Simulation summary

HISS predicts that a three-N-backbonded Si dangling bond plus CH₃ near the interface between Si₃N₄ and the polar faces of GaN (depth 1.0 Å in a-Si₃N₄ from interface 2 with the N face (0001̄) of GaN) (remark: one site in one model; the site was built around H, so may be tight; a lower structure may be missing; not checked against measurements) has a passivation reaction energy (negative if exothermic) exchanging atoms with graphite and H2 molecules (Fermi level at mid-gap of GaN) of -0.44 eV and a passivation energy ΔE_pass with CH₄ as precursor and 1/2 H₂ as by-product (negative = exothermic), EF at midgap of GaN of 1.01 eV.